With PBEsol ΔSCF on HSE06 geometries, we obtain for a Si atom (bonded to 4 O at 1.57 to 1.82 Å; 2.7 Å from the defect's centre; 5.3 Å into the amorphous SiO2 from the interface) at an O vacancy (charge +2; 4.3 Å into the amorphous SiO2 from the interface) in a stack of SiO<sub>2</sub>/GaN(1-100) (remark: atoms' shifts narrowly missed their lab check; one small model of the interface; the frozen core made Si's shifts 12% too large in test molecules) a ΔE<sub>B</sub>^final(Si 2p), screening term only, vs. the same atom without the defect of -0.07 eV.